Calculated properties

When a neutral gallium-site vacancy (site 6 of 6) in Ga6PSb5 (P3m1, No. 156) (36-atom cell) is calculated with AM05, the theoretical gap between filled and empty levels is 0.000 eV.